Relaxed structures from a DFT study of the fcc Ag(111) / bcc W(110) junction

They can include metastable forms and reference structures, such as a clean host or a free molecule. Learned potentials proposed many of the starting structures, and made any amorphous part.

The stack (Ag70W75), relaxed in r2SCAN under constraints:
145
Lattice="7.7211 0 0 0 13.5121 0 0 0 34" pbc="T T F"
Ag 6.129 0.268 6.5
Ag 1.165 1.233 6.5
Ag 3.922 2.198 6.5
Ag 6.68 3.164 6.5
Ag 1.716 4.129 6.5
Ag 4.474 5.094 6.5
Ag 7.232 6.059 6.5
Ag 2.268 7.024 6.5
Ag 5.026 7.989 6.5
Ag 0.062 8.954 6.5
Ag 2.819 9.92 6.5
Ag 5.577 10.885 6.5
Ag 0.613 11.85 6.5
Ag 3.371 12.815 6.5
Ag 4.462 0.601 8.847
Ag 7.219 1.566 8.847
Ag 2.256 2.531 8.847
Ag 5.013 3.496 8.847
Ag 0.05 4.461 8.847
Ag 2.807 5.426 8.847
Ag 5.565 6.391 8.847
Ag 0.601 7.357 8.847
Ag 3.359 8.322 8.847
Ag 6.116 9.287 8.847
Ag 1.153 10.252 8.847
Ag 3.91 11.217 8.847
Ag 6.668 12.182 8.847
Ag 1.704 13.147 8.847
Ag 2.836 0.948 11.16
Ag 5.587 1.915 11.166
Ag 0.616 2.878 11.175
Ag 3.364 3.84 11.184
Ag 6.114 4.801 11.192
Ag 1.143 5.761 11.197
Ag 3.896 6.722 11.198
Ag 6.651 7.684 11.195
Ag 1.69 8.647 11.189
Ag 4.455 9.612 11.183
Ag 7.223 10.581 11.176
Ag 2.271 11.55 11.168
Ag 5.038 12.52 11.161
Ag 0.079 13.49 11.158
Ag 6.169 0.331 13.479
Ag 1.215 1.294 13.491
Ag 3.97 2.252 13.513
Ag 6.714 3.208 13.536
Ag 7.694 8.984 13.543
Ag 2.741 9.95 13.522
Ag 5.525 10.921 13.503
Ag 0.598 11.897 13.489
Ag 3.39 12.873 13.479
Ag 1.729 4.165 13.554
Ag 4.459 5.125 13.566
Ag 7.188 6.088 13.571
Ag 2.199 7.053 13.569
Ag 4.94 8.018 13.559
Ag 4.589 0.622 15.833
Ag 3.745 11.266 15.83
Ag 6.599 12.222 15.802
Ag 1.743 13.18 15.804
Ag 7.395 1.573 15.868
Ag 2.435 2.529 15.896
Ag 5.157 3.498 15.913
Ag 0.132 4.476 15.922
Ag 2.815 5.46 15.926
Ag 5.494 6.444 15.926
Ag 0.454 7.425 15.923
Ag 3.151 8.399 15.915
Ag 5.878 9.364 15.897
Ag 0.927 10.317 15.868
W 6.703 0.092 18.31
W 1.551 1 18.313
W 4.127 1.903 18.319
W 6.705 2.802 18.323
W 1.56 3.698 18.326
W 4.136 4.593 18.328
W 6.71 5.486 18.328
W 1.563 6.379 18.327
W 4.139 7.273 18.326
W 6.716 8.168 18.324
W 1.574 9.065 18.322
W 4.153 9.967 18.316
W 6.73 10.872 18.31
W 1.578 11.781 18.309
W 4.14 12.693 18.31
W 2.853 0.078 20.531
W 5.427 0.979 20.535
W 0.278 1.879 20.539
W 2.851 2.78 20.543
W 5.424 3.681 20.547
W 0.276 4.582 20.549
W 5.425 6.384 20.55
W 0.279 7.285 20.548
W 2.853 8.186 20.545
W 5.426 9.088 20.541
W 0.278 9.989 20.537
W 2.851 10.889 20.533
W 5.426 11.79 20.53
W 0.279 12.69 20.529
W 2.85 5.483 20.55
W 6.711 0.077 22.791
W 1.563 0.978 22.792
W 4.136 1.878 22.794
W 6.709 2.779 22.796
W 1.562 3.68 22.797
W 4.136 4.581 22.798
W 6.711 5.483 22.798
W 1.565 6.385 22.798
W 4.14 7.286 22.797
W 6.714 8.188 22.796
W 1.567 9.089 22.795
W 4.141 9.989 22.793
W 6.714 10.89 22.791
W 1.566 11.79 22.79
W 4.138 12.69 22.79
W 2.851 0.078 25.053
W 5.425 0.979 25.053
W 0.277 1.88 25.053
W 2.851 2.781 25.053
W 5.425 3.682 25.053
W 0.277 4.582 25.053
W 2.851 5.483 25.053
W 5.425 6.384 25.053
W 0.277 7.285 25.053
W 2.851 8.186 25.053
W 5.425 9.086 25.053
W 0.277 9.987 25.053
W 2.851 10.888 25.053
W 5.425 11.789 25.053
W 0.277 12.69 25.053
W 6.712 0.078 27.313
W 1.564 0.979 27.313
W 4.138 1.88 27.313
W 6.712 2.781 27.313
W 1.564 3.682 27.313
W 4.138 4.582 27.313
W 6.712 5.483 27.313
W 1.564 6.384 27.313
W 4.138 7.285 27.313
W 6.712 8.186 27.313
W 1.564 9.086 27.313
W 4.138 9.987 27.313
W 6.712 10.888 27.313
W 1.564 11.789 27.313
W 4.138 12.69 27.313

The stack (Ag71W75), relaxed in r2SCAN under constraints:
146
Lattice="7.7211 0 0 0 13.5121 0 0 0 34" pbc="T T F"
Ag 6.129 0.268 6.5
Ag 1.165 1.233 6.5
Ag 3.922 2.198 6.5
Ag 6.68 3.164 6.5
Ag 1.716 4.129 6.5
Ag 4.474 5.094 6.5
Ag 7.232 6.059 6.5
Ag 2.268 7.024 6.5
Ag 5.026 7.989 6.5
Ag 0.062 8.954 6.5
Ag 2.819 9.92 6.5
Ag 5.577 10.885 6.5
Ag 0.613 11.85 6.5
Ag 3.371 12.815 6.5
Ag 4.462 0.601 8.847
Ag 7.219 1.566 8.847
Ag 2.256 2.531 8.847
Ag 5.013 3.496 8.847
Ag 0.05 4.461 8.847
Ag 2.807 5.426 8.847
Ag 5.565 6.391 8.847
Ag 0.601 7.357 8.847
Ag 3.359 8.322 8.847
Ag 6.116 9.287 8.847
Ag 1.153 10.252 8.847
Ag 3.91 11.217 8.847
Ag 6.668 12.182 8.847
Ag 1.704 13.147 8.847
Ag 2.805 0.945 11.155
Ag 5.578 1.919 11.151
Ag 0.625 2.89 11.154
Ag 3.387 3.856 11.163
Ag 6.144 4.819 11.175
Ag 1.174 5.779 11.188
Ag 3.922 6.738 11.198
Ag 6.666 7.698 11.205
Ag 1.689 8.658 11.207
Ag 4.435 9.62 11.205
Ag 7.185 10.584 11.198
Ag 2.22 11.549 11.187
Ag 4.983 12.516 11.175
Ag 0.031 13.485 11.163
Ag 6.016 0.346 13.485
Ag 1.099 1.298 13.469
Ag 3.908 2.25 13.471
Ag 6.712 3.203 13.489
Ag 1.78 4.16 13.515
Ag 4.546 5.121 13.54
Ag 0.461 11.945 13.535
Ag 3.227 12.903 13.51
Ag 7.29 6.09 13.558
Ag 2.296 7.066 13.57
Ag 5.012 8.046 13.574
Ag 0.002 9.028 13.573
Ag 2.716 10.007 13.567
Ag 5.44 10.98 13.555
Ag 3.78 0.862 15.926
Ag 6.338 1.771 15.928
Ag 1.175 2.68 15.927
Ag 3.74 3.588 15.928
Ag 6.313 4.492 15.934
Ag 1.17 5.393 15.944
Ag 1.205 10.759 15.948
Ag 3.786 11.658 15.939
Ag 6.365 12.56 15.93
Ag 1.216 13.466 15.925
Ag 3.751 6.29 15.954
Ag 6.33 7.184 15.961
Ag 1.188 8.077 15.963
Ag 3.766 8.97 15.961
Ag 6.345 9.864 15.956
W 7.553 0.768 18.34
W 2.403 1.67 18.339
W 4.975 2.571 18.341
W 7.548 3.471 18.345
W 2.4 4.371 18.35
W 2.406 12.479 18.347
W 4.98 13.38 18.343
W 4.974 5.272 18.355
W 7.548 6.172 18.36
W 2.402 7.074 18.363
W 4.976 7.975 18.365
W 7.55 8.876 18.364
W 2.403 9.778 18.362
W 4.978 10.678 18.358
W 7.553 11.579 18.353
W 3.691 0.774 20.569
W 6.264 1.674 20.569
W 1.116 2.574 20.57
W 3.689 3.474 20.572
W 6.263 4.375 20.575
W 1.115 5.276 20.577
W 3.689 6.177 20.58
W 6.263 7.078 20.581
W 1.116 7.98 20.582
W 3.69 8.881 20.582
W 6.264 9.783 20.581
W 1.117 10.684 20.579
W 3.691 11.585 20.576
W 6.265 12.486 20.573
W 1.117 13.386 20.571
W 7.551 0.776 22.828
W 2.403 1.677 22.828
W 4.977 2.577 22.829
W 7.55 3.477 22.829
W 2.403 4.378 22.83
W 4.977 5.278 22.831
W 7.55 6.179 22.832
W 2.403 7.081 22.833
W 4.977 7.982 22.833
W 7.551 8.884 22.833
W 2.403 9.785 22.832
W 4.977 10.686 22.832
W 7.551 11.587 22.831
W 2.403 12.488 22.83
W 4.977 13.388 22.829
W 3.689 0.778 25.09
W 6.263 1.679 25.09
W 1.116 2.579 25.09
W 3.689 3.48 25.09
W 6.263 4.381 25.09
W 1.116 5.282 25.09
W 3.689 6.183 25.09
W 6.263 7.083 25.09
W 1.116 7.984 25.09
W 3.689 8.885 25.09
W 6.263 9.786 25.09
W 1.116 10.687 25.09
W 3.689 11.587 25.09
W 6.263 12.488 25.09
W 1.116 13.389 25.09
W 7.55 0.778 27.35
W 2.403 1.679 27.35
W 4.976 2.579 27.35
W 7.55 3.48 27.35
W 2.403 4.381 27.35
W 4.976 5.282 27.35
W 7.55 6.183 27.35
W 2.403 7.083 27.35
W 4.976 7.984 27.35
W 7.55 8.885 27.35
W 2.403 9.786 27.35
W 4.976 10.687 27.35
W 7.55 11.587 27.35
W 2.403 12.488 27.35
W 4.976 13.389 27.35

The stack (Ag70W75), relaxed in r2SCAN under constraints:
145
Lattice="7.7211 0 0 0 13.5121 0 0 0 34" pbc="T T F"
Ag 6.129 0.268 6.5
Ag 1.165 1.233 6.5
Ag 3.922 2.198 6.5
Ag 6.68 3.164 6.5
Ag 1.716 4.129 6.5
Ag 4.474 5.094 6.5
Ag 7.232 6.059 6.5
Ag 2.268 7.024 6.5
Ag 5.026 7.989 6.5
Ag 0.062 8.954 6.5
Ag 2.819 9.92 6.5
Ag 5.577 10.885 6.5
Ag 0.613 11.85 6.5
Ag 3.371 12.815 6.5
Ag 4.462 0.601 8.847
Ag 7.219 1.566 8.847
Ag 2.256 2.531 8.847
Ag 5.013 3.496 8.847
Ag 0.05 4.461 8.847
Ag 2.807 5.426 8.847
Ag 5.565 6.391 8.847
Ag 0.601 7.357 8.847
Ag 3.359 8.322 8.847
Ag 6.116 9.287 8.847
Ag 1.153 10.252 8.847
Ag 3.91 11.217 8.847
Ag 6.668 12.182 8.847
Ag 1.704 13.147 8.847
Ag 2.821 0.931 11.197
Ag 5.57 1.891 11.198
Ag 0.598 2.851 11.195
Ag 3.348 3.812 11.188
Ag 6.103 4.775 11.179
Ag 1.14 5.741 11.169
Ag 3.904 6.71 11.163
Ag 6.671 7.682 11.162
Ag 1.718 8.656 11.164
Ag 4.485 9.627 11.166
Ag 7.249 10.596 11.171
Ag 2.287 11.561 11.177
Ag 5.042 12.523 11.185
Ag 0.072 13.484 11.192
Ag 4.408 5.115 13.532
Ag 7.159 6.071 13.508
Ag 2.198 7.03 13.49
Ag 4.971 7.996 13.483
Ag 0.035 8.969 13.489
Ag 2.827 9.945 13.501
Ag 5.615 10.919 13.517
Ag 0.668 11.888 13.537
Ag 6.175 0.31 13.57
Ag 1.191 1.275 13.577
Ag 3.922 2.239 13.576
Ag 6.653 3.201 13.568
Ag 1.666 4.159 13.553
Ag 3.428 12.855 13.556
Ag 6.58 7.694 15.829
Ag 1.718 8.651 15.811
Ag 4.581 9.608 15.824
Ag 2.914 0.904 15.936
Ag 5.594 1.888 15.938
Ag 0.553 2.873 15.936
Ag 3.242 3.854 15.93
Ag 5.95 4.829 15.918
Ag 0.97 5.792 15.896
Ag 3.753 6.743 15.863
Ag 7.418 10.56 15.859
Ag 2.491 11.509 15.893
Ag 5.239 12.467 15.917
Ag 0.227 13.437 15.93
W 4.325 0.119 18.336
W 6.901 1.013 18.338
W 1.754 1.907 18.339
W 4.328 2.8 18.339
W 6.902 3.693 18.338
W 1.757 4.588 18.336
W 4.335 5.486 18.333
W 6.913 6.387 18.327
W 1.765 7.293 18.322
W 4.331 8.202 18.321
W 6.893 9.114 18.32
W 1.737 10.024 18.32
W 4.311 10.932 18.323
W 6.889 11.836 18.329
W 1.747 12.735 18.333
W 3.039 6.409 20.548
W 5.612 7.31 20.544
W 0.465 8.21 20.541
W 3.039 9.111 20.541
W 5.614 10.011 20.543
W 0.466 10.912 20.546
W 3.04 11.812 20.55
W 0.465 0.103 20.558
W 3.04 1.004 20.56
W 5.614 1.905 20.561
W 0.467 2.806 20.561
W 3.041 3.707 20.56
W 5.615 4.608 20.557
W 0.466 5.509 20.552
W 5.613 12.713 20.554
W 4.325 0.101 22.808
W 6.9 1.002 22.809
W 1.753 1.904 22.81
W 4.328 2.806 22.81
W 6.903 3.708 22.809
W 1.756 4.609 22.808
W 4.33 5.51 22.807
W 6.903 6.41 22.805
W 1.755 7.311 22.803
W 4.327 8.211 22.801
W 6.9 9.11 22.801
W 1.752 10.01 22.802
W 4.325 10.911 22.804
W 6.898 11.811 22.805
W 1.751 12.712 22.807
W 0.467 0.102 25.064
W 3.041 1.003 25.064
W 5.614 1.904 25.064
W 0.467 2.805 25.064
W 3.041 3.705 25.064
W 5.614 4.606 25.064
W 0.467 5.507 25.064
W 3.041 6.408 25.064
W 5.614 7.309 25.064
W 0.467 8.209 25.064
W 3.041 9.11 25.064
W 5.614 10.011 25.064
W 0.467 10.912 25.064
W 3.041 11.813 25.064
W 5.614 12.713 25.064
W 4.327 0.102 27.324
W 6.901 1.003 27.324
W 1.754 1.904 27.324
W 4.327 2.805 27.324
W 6.901 3.705 27.324
W 1.754 4.606 27.324
W 4.327 5.507 27.324
W 6.901 6.408 27.324
W 1.754 7.309 27.324
W 4.327 8.209 27.324
W 6.901 9.11 27.324
W 1.754 10.011 27.324
W 4.327 10.912 27.324
W 6.901 11.813 27.324
W 1.754 12.713 27.324

The stack (Ag69W75), relaxed in r2SCAN under constraints:
144
Lattice="7.7211 0 0 0 13.5121 0 0 0 34" pbc="T T F"
Ag 6.129 0.268 6.5
Ag 1.165 1.233 6.5
Ag 3.922 2.198 6.5
Ag 6.68 3.164 6.5
Ag 1.716 4.129 6.5
Ag 4.474 5.094 6.5
Ag 7.232 6.059 6.5
Ag 2.268 7.024 6.5
Ag 5.026 7.989 6.5
Ag 0.062 8.954 6.5
Ag 2.819 9.92 6.5
Ag 5.577 10.885 6.5
Ag 0.613 11.85 6.5
Ag 3.371 12.815 6.5
Ag 4.462 0.601 8.847
Ag 7.219 1.566 8.847
Ag 2.256 2.531 8.847
Ag 5.013 3.496 8.847
Ag 0.05 4.461 8.847
Ag 2.807 5.426 8.847
Ag 5.565 6.391 8.847
Ag 0.601 7.357 8.847
Ag 3.359 8.322 8.847
Ag 6.116 9.287 8.847
Ag 1.153 10.252 8.847
Ag 3.91 11.217 8.847
Ag 6.668 12.182 8.847
Ag 1.704 13.147 8.847
Ag 2.835 0.935 11.179
Ag 5.59 1.908 11.16
Ag 0.629 2.873 11.159
Ag 3.38 3.838 11.169
Ag 6.128 4.804 11.172
Ag 1.158 5.758 11.19
Ag 3.903 6.723 11.191
Ag 6.655 7.686 11.193
Ag 1.688 8.651 11.194
Ag 4.442 9.615 11.192
Ag 7.205 10.581 11.188
Ag 2.251 11.555 11.198
Ag 5.01 12.52 11.191
Ag 0.064 13.485 11.166
Ag 6.107 0.337 13.507
Ag 1.196 1.289 13.494
Ag 3.989 2.237 13.504
Ag 6.733 3.21 13.493
Ag 1.775 4.139 13.533
Ag 4.503 5.118 13.537
Ag 2.706 9.956 13.549
Ag 5.465 10.93 13.538
Ag 0.51 11.897 13.526
Ag 7.234 6.076 13.551
Ag 2.233 7.037 13.557
Ag 4.957 8.015 13.557
Ag 7.689 8.981 13.551
Ag 3.346 12.897 13.579
Ag 7.284 1.587 15.81
Ag 1.517 13.175 15.821
Ag 2.535 2.419 15.869
Ag 5.213 3.483 15.868
Ag 0.227 4.436 15.889
Ag 2.921 5.391 15.896
Ag 5.597 6.426 15.902
Ag 0.551 7.395 15.901
Ag 3.224 8.354 15.903
Ag 5.891 9.386 15.896
Ag 0.849 10.341 15.893
Ag 3.577 11.274 15.888
Ag 6.225 12.349 15.876
W 6.976 0.167 18.294
W 1.818 1.069 18.298
W 4.39 1.96 18.273
W 6.953 2.886 18.293
W 1.814 3.776 18.28
W 4.396 4.683 18.296
W 6.968 5.581 18.299
W 1.821 6.47 18.295
W 4.392 7.368 18.302
W 6.963 8.269 18.293
W 1.818 9.16 18.295
W 4.394 10.056 18.297
W 6.975 10.968 18.279
W 1.837 11.859 18.294
W 4.402 12.785 18.277
W 3.11 0.163 20.509
W 5.681 1.067 20.507
W 0.536 1.967 20.512
W 3.111 2.861 20.503
W 5.681 3.765 20.512
W 0.535 4.668 20.515
W 3.106 5.565 20.516
W 5.681 6.47 20.52
W 0.533 7.371 20.519
W 3.107 8.271 20.519
W 5.683 9.176 20.515
W 0.532 10.074 20.513
W 3.108 10.976 20.511
W 5.68 11.881 20.502
W 0.533 12.775 20.512
W 6.969 0.163 22.765
W 1.821 1.065 22.765
W 4.394 1.965 22.766
W 6.966 2.865 22.767
W 1.819 3.765 22.768
W 4.392 4.666 22.768
W 6.966 5.567 22.769
W 1.82 6.468 22.769
W 4.394 7.37 22.769
W 6.969 8.272 22.769
W 1.822 9.173 22.769
W 4.397 10.074 22.768
W 6.97 10.974 22.767
W 1.823 11.875 22.766
W 4.396 12.775 22.765
W 3.107 0.163 25.027
W 5.681 1.064 25.027
W 0.534 1.964 25.027
W 3.107 2.865 25.027
W 5.681 3.766 25.027
W 0.534 4.667 25.027
W 3.107 5.568 25.027
W 5.681 6.468 25.027
W 0.534 7.369 25.027
W 3.107 8.27 25.027
W 5.681 9.171 25.027
W 0.534 10.072 25.027
W 3.107 10.972 25.027
W 5.681 11.873 25.027
W 0.534 12.774 25.027
W 6.968 0.163 27.287
W 1.821 1.064 27.287
W 4.394 1.964 27.287
W 6.968 2.865 27.287
W 1.821 3.766 27.287
W 4.394 4.667 27.287
W 6.968 5.568 27.287
W 1.821 6.468 27.287
W 4.394 7.369 27.287
W 6.968 8.27 27.287
W 1.821 9.171 27.287
W 4.394 10.072 27.287
W 6.968 10.972 27.287
W 1.821 11.873 27.287
W 4.394 12.774 27.287

One of the parted halves (Ag70), relaxed in r2SCAN with the first 28 atoms held:
70
Lattice="7.7211 0 0 0 13.5121 0 0 0 34" pbc="T T F"
Ag 6.129 0.268 6.5
Ag 1.165 1.233 6.5
Ag 3.922 2.198 6.5
Ag 6.68 3.164 6.5
Ag 1.716 4.129 6.5
Ag 4.474 5.094 6.5
Ag 7.232 6.059 6.5
Ag 2.268 7.024 6.5
Ag 5.026 7.989 6.5
Ag 0.062 8.954 6.5
Ag 2.819 9.92 6.5
Ag 5.577 10.885 6.5
Ag 0.613 11.85 6.5
Ag 3.371 12.815 6.5
Ag 4.462 0.601 8.847
Ag 7.219 1.566 8.847
Ag 2.256 2.531 8.847
Ag 5.013 3.496 8.847
Ag 0.05 4.461 8.847
Ag 2.807 5.426 8.847
Ag 5.565 6.391 8.847
Ag 0.601 7.357 8.847
Ag 3.359 8.322 8.847
Ag 6.116 9.287 8.847
Ag 1.153 10.252 8.847
Ag 3.91 11.217 8.847
Ag 6.668 12.182 8.847
Ag 1.704 13.147 8.847
Ag 2.815 0.928 11.18
Ag 5.572 1.893 11.18
Ag 0.609 2.858 11.18
Ag 3.366 3.824 11.18
Ag 6.124 4.788 11.18
Ag 1.16 5.754 11.18
Ag 3.918 6.719 11.18
Ag 6.675 7.684 11.18
Ag 1.711 8.649 11.18
Ag 4.469 9.615 11.18
Ag 7.226 10.58 11.18
Ag 2.263 11.545 11.18
Ag 5.021 12.51 11.181
Ag 0.058 13.475 11.18
Ag 6.13 0.291 13.514
Ag 1.167 1.256 13.515
Ag 3.924 2.222 13.515
Ag 6.682 3.186 13.514
Ag 1.718 4.151 13.514
Ag 4.476 5.116 13.513
Ag 7.232 6.082 13.514
Ag 2.269 7.047 13.514
Ag 5.026 8.012 13.513
Ag 0.063 8.978 13.514
Ag 2.821 9.943 13.514
Ag 5.578 10.908 13.515
Ag 0.616 11.872 13.514
Ag 3.373 12.839 13.516
Ag 4.469 0.619 15.849
Ag 7.227 1.584 15.849
Ag 2.263 2.55 15.849
Ag 5.02 3.515 15.848
Ag 0.055 4.479 15.848
Ag 2.813 5.445 15.848
Ag 5.57 6.41 15.848
Ag 0.607 7.375 15.848
Ag 3.365 8.34 15.849
Ag 6.121 9.305 15.849
Ag 1.158 10.27 15.849
Ag 3.917 11.235 15.85
Ag 6.676 12.201 15.849
Ag 1.71 13.166 15.851

One of the parted halves (W75), relaxed in r2SCAN with the first 30 atoms held:
75
Lattice="7.7211 0 0 0 13.5121 0 0 0 34" pbc="T T F"
W 2.851 0.078 25.053
W 5.425 0.979 25.053
W 0.277 1.88 25.053
W 2.851 2.781 25.053
W 5.425 3.682 25.053
W 0.277 4.582 25.053
W 2.851 5.483 25.053
W 5.425 6.384 25.053
W 0.277 7.285 25.053
W 2.851 8.186 25.053
W 5.425 9.086 25.053
W 0.277 9.987 25.053
W 2.851 10.888 25.053
W 5.425 11.789 25.053
W 0.277 12.69 25.053
W 6.712 0.078 27.313
W 1.564 0.979 27.313
W 4.138 1.88 27.313
W 6.712 2.781 27.313
W 1.564 3.682 27.313
W 4.138 4.582 27.313
W 6.712 5.483 27.313
W 1.564 6.384 27.313
W 4.138 7.285 27.313
W 6.712 8.186 27.313
W 1.564 9.086 27.313
W 4.138 9.987 27.313
W 6.712 10.888 27.313
W 1.564 11.789 27.313
W 4.138 12.69 27.313
W 6.711 0.078 18.347
W 1.564 0.979 18.348
W 4.138 1.88 18.347
W 6.711 2.781 18.347
W 1.564 3.681 18.347
W 4.138 4.582 18.347
W 6.711 5.483 18.347
W 1.564 6.384 18.347
W 4.138 7.284 18.347
W 6.711 8.186 18.347
W 1.564 9.086 18.347
W 4.138 9.987 18.347
W 6.711 10.888 18.347
W 1.564 11.789 18.347
W 4.138 12.689 18.347
W 2.851 0.078 20.533
W 5.425 0.979 20.533
W 0.277 1.88 20.533
W 2.851 2.781 20.533
W 5.425 3.681 20.533
W 0.277 4.582 20.533
W 2.851 5.483 20.533
W 5.425 6.384 20.533
W 0.277 7.285 20.533
W 2.851 8.186 20.533
W 5.425 9.086 20.533
W 0.277 9.987 20.533
W 2.851 10.888 20.533
W 5.424 11.789 20.533
W 0.277 12.69 20.533
W 6.711 0.078 22.794
W 1.564 0.979 22.794
W 4.138 1.88 22.794
W 6.711 2.781 22.794
W 1.564 3.682 22.794
W 4.138 4.582 22.794
W 6.712 5.483 22.794
W 1.564 6.384 22.794
W 4.138 7.285 22.794
W 6.712 8.186 22.794
W 1.564 9.086 22.794
W 4.138 9.987 22.794
W 6.711 10.888 22.794
W 1.564 11.789 22.794
W 4.138 12.69 22.794
